Q: What does r2SCAN meta-GGA give for a nearest-neighbor F_O–C_O pair in bixbyite diindium trioxide (defect charge of +1)?
A: The Bader charge of In (one atom 1.8 Å from the defect's centre) is 1.71 e, the Bader charge of In (one atom 1.9 Å from the defect's centre) is 1.72 e, the Bader charge of O (mean over 2 atoms 2.5 Å from the defect's centre, the lower in value of 2 sorts there) is -1.28 e, the Bader charge of O (one atom 2.5 Å from the defect's centre, the higher in value of 2 sorts there) is -1.15 e, the Bader charge of In (one atom 2.5 Å from the defect's centre) is 1.95 e and the Bader charge of O (one atom 3.2 Å from the defect's centre) is -1.27 e.

Task: estimate the r2SCAN meta-GGA result for amorphous Ta2O5 with one added In atom (charge: +3, configurational average over supercells) (remark: a learned potential made the glass).
Answer: Bader charge of In (at the start of migration) 2.03 e, net spin moment (at the start of migration) 0 μB, distance from In to its nearest atom (at the start of migration) 2.06 Å and strain energy of the glass (at the start of migration) 3.54 eV

Q: What does r2SCAN on r2SCAN+rVV10 geometries give for an In atom (in C6H15InN; bonded to 2 C and N, and to O of the surface) of reacted (3-dimethylaminopropyl)dimethylindium (split into C6H15InN (on O) and CH3 (on In)) on bare amorphous InGaZnO4 (coverage 0.86 per nm²) (remark: one small patch, and a learned potential made the glass; other products may be lower)?
A: The Bader charge of In (ground state) is 1.35 e, the Bader charge of In (with the core hole, counting its charge) is 1.72 e and the adsorbate's gain of Bader electrons with the core hole (which overstates the charge transfer) is 0.15.

Task: estimate the r2SCAN meta-GGA result for the P_i defect in zinc-blende indium monophosphide (charge +1, atom: In with 3 P at 2.45 to 2.48 Å, part of the defect).
Answer: Bader charge of In (ground state) 0.75 e and change in the Bader charge of In (from the perfect crystal) -0.07 e

Task: estimate the r2SCAN meta-GGA result for amorphous SiO2 with one added In atom (charge: +1, configurational average over supercells) (remark: a learned potential made the glass).
Answer: Bader charge of In (at the transition state of migration) 0.91 e, net spin moment (at the transition state of migration) 0 μB, distance from In to its nearest atom (at the transition state of migration) 2.52 Å and strain energy of the glass (at the transition state of migration) 0.54 eV

Q: What does r2SCAN (VASP) give for In on Al's site at the intrinsic stacking fault on (111) in AlP (space group F-43m) (charge 0)?
A: The Bader charge of In (on the site nearest the fault plane) is 0.9 e, the shortest In-P distance (on the site nearest the fault plane) is 2.519 Å, the displacement of In off its site (on the site nearest the fault plane) is 0.01 Å, the Bader charge of In (far from the fault) is 0.9 e, the shortest In-P distance (far from the fault) is 2.515 Å and the displacement of In off its site (far from the fault) is 0.00 Å.

Task: estimate the r2SCAN+rVV10 result for a single In atom adsorbed on unsupported monolayer h-BN with an O-substituted B vacancy (3 rim sites occupied by O) (where the atom settles on the sheet).
Answer: Bader charge of In 0.09 e, Hirshfeld moment of In 0.76 μB, net spin moment 1 μB and shortest In-O distance 2.83 Å

Task: estimate the r2SCAN meta-GGA result for an extra In atom in amorphous SiOCN with 11% H (charge +1, mean over cells) (remark: the glass is a bond-switching model).
Answer: Bader charge of In (at the start of migration) 0.91 e, net spin moment (at the start of migration) 0 μB, distance from In to its nearest atom (at the start of migration) 2.46 Å and strain energy of the glass (at the start of migration) 1.09 eV

Q: What does r2SCAN+rVV10 give for one In atom on free-standing monolayer 1H-MoS2 with a 21.8° tilt boundary of pentagons and heptagons, with Mo-Mo bonds (where it lands)?
A: The Bader charge of In is 0.66 e, the Hirshfeld moment of In is 0.00 μB, the net spin moment is 1 μB, the shortest In-S distance is 2.95 Å and the shortest In-Mo distance is 3.38 Å.

Q: What does r2SCAN+rVV10 give for single In atom on freestanding 1T-TiS2 monolayer with one S vacancy in the top S layer (where the adatom comes to rest after approaching the upper face)?
A: The Bader charge of In is 0.70 e, the Hirshfeld moment of In is 0.04 μB, the net spin moment is 3 μB and the shortest In-S distance is 2.82 Å.

Task: estimate the r2SCAN on r2SCAN+rVV10 geometries result for an In atom (in C2H6In; bonded to 2 C, and to 3 Ir of the surface) of the adsorbed product of the step InMe3 → InMe2* + Me* on uncovered (111) face of iridium (surface concentration Γ = 0.98 nm⁻²) (remark: the product may have lower forms).
Answer: Bader charge of In (ground state) 1.06 e, Bader charge of In (with the core hole, counting its charge) 1.27 e and adsorbate's gain of Bader electrons with the core hole (which overstates the charge transfer) 0.77

Task: estimate the r2SCAN (VASP) result for In substituting for Si at the (111) coherent twin boundary in elemental silicon (space group Fd-3m, No. 227) (net charge 0, dopant plus its carrier, as at high doping levels).
Answer: Bader charge of In (on the site nearest the fault plane) 0.2 e, shortest In-Si distance (on the site nearest the fault plane) 2.523 Å, displacement of In off its site (on the site nearest the fault plane) 0.02 Å, Bader charge of In (far from the fault) 0.2 e, shortest In-Si distance (far from the fault) 2.515 Å and displacement of In off its site (far from the fault) 0.01 Å

Q: What does r2SCAN meta-GGA give for In on Sn's site next to a vacancy of O in rutile SnO2 (space group P42/mnm) (charge +1, atom: In with 5 O at 2.05 to 2.13 Å, part of the defect)?
A: The Bader charge of In (ground state) is 1.94 e.

Q: What does r2SCAN meta-GGA give for an extra In atom in organosilicate glass (SiCOH) with one methyl group to three Si (charge +2, mean over cells' lowest sites) (remark: the glass is a bond-switching model)?
A: The Bader charge of In is 1.47 e and the net spin moment is 1 μB.

Task: estimate the r2SCAN meta-GGA result for In_Cu at the unstable stacking fault along the 1/2[1-10] slip path on (110) in copper (space group Fm-3m, No. 225).
Answer: Bader charge of In (on the site nearest the fault plane) 0.44 e, distance from In to its nearest atom (on the site nearest the fault plane) 2.46 Å, Bader charge of In (far from the fault) 0.42 e, distance from In to its nearest atom (far from the fault) 2.611 Å and relaxation volume (far from the fault) 9.6 Å³

Q: What does r2SCAN meta-GGA give for In substituting for Ru at the (10-11) coherent twin boundary in elemental ruthenium (space group P6_3/mmc, No. 194)?
A: The Bader charge of In (on the tighter site in the fault plane) is 0.52 e, the distance from In to its nearest atom (on the tighter site in the fault plane) is 2.629 Å, the Bader charge of In (far from the fault) is 0.58 e, the distance from In to its nearest atom (far from the fault) is 2.719 Å and the relaxation volume (far from the fault) is 5.8 Å³.